{"compound": "ScZr3Ti2 intermetallic", "space_group": "P-62m, #189", "method": "r2SCAN", "Sc 3d partial density of states at the Fermi level per eV per Sc atom": 0.33, "Zr 4d partial density of states at the Fermi level per eV per Zr atom": 0.68, "Ti 3d partial density of states at the Fermi level per eV per Ti atom": 0.72}
{"compound": "manganese phosphide (Mn2P)", "space_group": "P4/nmm, #129", "method": "r2SCAN", "Mn 3d partial density of states at the Fermi level per eV per Mn atom": 0.55, "P 3p partial density of states at the Fermi level per eV per P atom": 0.15}
{"compound": "hafnium titanium gallium antimonide (Hf3Ti3GaSb2)", "space_group": "P-62m, #189", "method": "r2SCAN", "Hf 5d partial density of states at the Fermi level per eV per Hf atom": 0.37, "Ti 3d partial density of states at the Fermi level per eV per Ti atom": 0.38, "Ga 4s partial density of states at the Fermi level per eV per Ga atom": 0.003, "Ga 4p partial density of states at the Fermi level per eV per Ga atom": 0.036, "Sb 5s partial density of states at the Fermi level per eV per Sb atom": 0.002, "Sb 5p partial density of states at the Fermi level per eV per Sb atom": 0.034}
{"compound": "Mn2TiGa intermetallic", "space_group": "P4/mmm, #123", "method": "r2SCAN", "Mn 3d partial density of states at the Fermi level per eV per Mn atom": 0.47, "Ti 3d partial density of states at the Fermi level per eV per Ti atom": 0.32, "Ga 4s partial density of states at the Fermi level per eV per Ga atom": 0.044, "Ga 4p partial density of states at the Fermi level per eV per Ga atom": 0.15}